Calculated properties

When YAcNa2Te4 (P2/m) is calculated with DD-RSH-CAM, the computed electronic band gap is 2.44 eV.
We ran SevenNet-0 (machine-learned potential) on AgGdO2 (R-3m) and found that its volume per atom is 17.7 Å^3/atom.
We ran HSE06 on Zr2HfN (C2) (-1% strain applied along the [100] axis) and found that its volume per atom is 17.8 Å^3/atom.
When CuRu (P4/nmm) is calculated with HSE06 (remark: doubtful: it includes the strain energy of another functional's geometry), the heat of formation is 0.20 eV atom⁻¹.
When Al3N2Sb (P3m1) is calculated with revTPSS (remark: doubtful), the electronic density of states near the Fermi level (within about 0.4 eV) is 0.201 states/eV per atom.
When Sr4TeSe3 (R-3m) is calculated with PET-MAD-S 1.6+D3(BJ) (machine-learned potential), the heat of formation is -2.34 eV atom⁻¹.
We ran r2SCAN+rVV10 on ScInSb2S6 (R3m) and found that its electron effective mass m* is 0.68 mₑ.
When V5Al (Cmmm) is calculated with WC (remark: doubtful: it includes the strain energy of another functional's geometry), the heat of formation is -0.09 eV atom⁻¹.